Calculated properties

Within r²SCAN with HSE06 band edges, a niobium-on-silicon substitution (NbSi) in GeSi3 [P-4m2, no. 115] (ordered alloy, Wyckoff position 2g with 2 Si and 2 Ge neighbors at an average distance of 2.38 Å) (remark: a charge may not be stable; such peaks were too low in GaN; this method missed its lab check on levels) is found to have a PL peak position for radiative electron capture by the +1 charge state of 0.33 eV.
An oxygen vacancy (VO) in HfZrO4 [Pc, no. 7] (polar orthorhombic phase, Hf and Zr in alternate (001) planes, charge -1, spin 1/2, on the O site with 2 Hf and 2 Zr at a mean 2.19 Å, about C1 symmetry, nucleus: Hf with 6 O at 2.04 to 2.23 Å, 3.39 Å from the atom with the most spin) was studied in PBEsol on HSE06 geometries, where its net spin within the atom's Voronoi cell equals 0.085 electrons.